Q: What does DFT (PBEsol) give for FePd8Cu2 in C2/m, #12?
A: The magnetic moment is 0.5 μB/atom.

Task: estimate the DFT (r2SCAN) result for Mn4Ir2Co in R-3m, #166 (at the lattice parameters of Ti4Ir2Co).
Answer: magnetic moment 2.6 μB/atom